(10-10)-oriented Ag3AuSe2 surface [R32, no. 155], 6.3 Å slab by MS-B86bl => ionization potential 5.47 eV
(100)-oriented CaIrSn surface [P4/nmm, no. 129], 11.0 Å slab by r²SCAN => E_vac − E_F 3.44 eV